an adlayer of atomic O on Si-terminated C54-TiSi2(111), 1.36 nm² cell by optB88-vdW//rev-vdW-DF2 (remark: not checked against measurements; the surface itself rearranges; may be far too high, as forms that rebuild the surface were set aside) => mean formation energy per adsorbate (17.6 per nm², against O2(g)) -4.04 eV
the gas-phase reaction SiHCl3 + H2O → SiHCl2(OH) + HCl by CCSD(T)//PBE0-D3(BJ) (remark: not checked against measurements; the barrier from the reactants' complex may be much higher) => activation enthalpy at 298 K (one step, from separated reactants) 79.4 kJ/mol
bare Mo(110), reaction MoO2(acac)2 → C10H13MoO6* + H* (by C-H scission; MoO2(acac)2 = bis(acetylacetonato)dioxomolybdenum), 1.54 nm² cell by optB88-vdW//r²SCAN+rVV10 (remark: r2SCAN+rVV10 missed its lab check on barriers; other bonds change too) => transition-state energy (relative to the separated reactants) -5.74 eV, largest barrier from a minimum on the path itself 0.22 eV
gas-phase reaction GeH2Me2 → GeH2Me + Me by a collision-limit estimate on ωB97M(2)//PBE0-D3(BJ) (remark: not checked against measurements) => log10 of an upper bound on the high-pressure rate constant in s⁻¹ (200 °C) -18.5, log10 of an upper bound on the high-pressure rate constant in s⁻¹ (300 °C) -12.0, log10 of an upper bound on the high-pressure rate constant in s⁻¹ (400 °C) -7.5